Computed values

[HSE06@PBE] rhombohedral LuRbOS(11-20) (R3m, no. 160), 5.5 Å slab: calculated minimum direct energy gap = 2.954 eV
[PBEsol] monoclinic platinum nickel germanide PtNiGe2 (P21/m, no. 11): volume = 14.7 Å³/atom
[HSEsol] rutile (TiO2): calculated band gap Eg = 3.34 eV [observed: band gap 3.03 eV (rutile, bulk)]
[r2SCAN+rVV10] CoNiSi4 (C2/m), (100) surface, 18.5 Å film: DOS within ~0.2 eV of EF = 0.181 states/eV per atom
[PBEsol] Zr4CN3 (C2/m), (010) surface, 6.4 Å film: WF = 3.57 eV
[HSE06] AlInAsSb (Pmm2) (remark: doubtful: it includes the strain energy of another functional's geometry): ΔH_mix relative to In2AsSb (P-4m2) and Al2AsSb (P-4m2) = 10.36 meV/atom
[PET-MAD-S 1.6 (machine-learned potential)] rhombohedral TiSiC2 (R3m, no. 160), neutral C vacancy (V_C) (next to 3 Si and 1 Ti), biaxially strained by -1% in the (0001) plane (ordered-cell indices), supercell of 64 atoms, chemical potentials of the pure elements: E_f = 1.80 eV
[PBE] hexagonal CaFCl(11-20) (P63/mmc, no. 194), 3.9 Å slab: CBM depth below vacuum = 2.64 eV